Calculated properties

Cu₃Al [I4/mmm, No. 139], Pd_Cu center (site 2 of 2), 16.7% Pd doping / vdW-DF-cx / density of states within about 0.4 eV of the Fermi level 0.313 states/eV per atom
Au₄Cu₃In [C2/m, No. 12], Au_In (q = 0) center, 32-atom simulation cell / hybrid DFT (HSE06) (remark: doubtful) / density of states within about 0.4 eV of the Fermi level 0.259 states/eV per atom
TiVC [I4̄m2, No. 119], Va_C (q = 0) center (next to 2 Ti and 4 V), 30-atom simulation cell / hybrid DFT (HSE06) (remark: doubtful: the average over energy may be far from the value at the Fermi level itself, and can even change the other way) / density of states within about 0.4 eV of the Fermi level 0.433 states/eV per atom
Ti₂Hf₂MoC₅ [R3̄m, No. 166], Zr_Hf center, 1 out of 8 / vdW-DF3-opt1 / density of states within about 0.4 eV of the Fermi level 0.255 states/eV per atom